crystal; theory; E_rel (start = 0) [eV]
Si: silicon with 2 Pt and 2 H added, structure ca6f9c; PBEsol; -0.90